Computed values

formula  symmetry  expt.  functional  remark  result
PtS4Se2Te2Zr3  P1, no. 1  -  r2SCAN+D3(BJ)  -  frequency of the lowest Γ-point optical mode (negative values denote imaginary frequencies) 45.50 cm⁻¹
ordered InAs0.75P0.25  Pm-3m, no. 221  -  PET-OMAD-S (machine-learned potential)  -  incompressibility 67 GPa
LaZrNO2  I212121  -  DFT-PBEsol  -  average ε_∞ 6.668; long-wavelength refractive index n_∞ averaged over polarisation directions 2.582
Cd5Mg2Te7  R3m, no. 160  -  DFT-PBEsol  -  elastic constant C13 27.10 GPa; elastic constant C33 63.67 GPa; elastic constant C44 11.49 GPa; VRH Poisson's ratio 0.349; longitudinal wave speed c_L in a polycrystal 3.307 km/s; speed of sound (shear waves, polycrystal) 1.592 km/s
FeTe  P63/mmc, no. 194  a = 3.8, c = 5.651 Å (NiAs type, 298 K); FeTe (tetragonal, P4/nmm): density = 6.8 g/cm³ (298 K)  DFT-r2SCAN  -  calculated density 7.605 g/cm3; mean nearest-neighbour distance 2.659 Å; a-axis length 4.261 Å; lattice constant c 5.095 Å; mean distance d_avg of the 8 nearest atoms from the Fe site 2.715 Å
ordered ZnTe0.75Se0.25  Cm, no. 8  -  DFT-r2SCAN  doubtful: this method may have relaxed the cell to another structure than the given one  orientationally averaged effective hole mass (harmonic average) 0.432 m0; G_VRH 9.84 GPa; polycrystalline Young's modulus (Hill) 24.50 GPa; highest zone-center phonon frequency of the computed cell 237.2 cm⁻¹; ΔE_mix vs. I4/m ZnSe and I4/m ZnTe 10.18 meV per atom
NbO8YZr2  I-4, no. 82  -  DFT-PBEsol  -  enthalpy of formation -3.3 eV per atom
AlB5Sb5As  Pm  -  HISS  -  volume per atom 19 Å^3/atom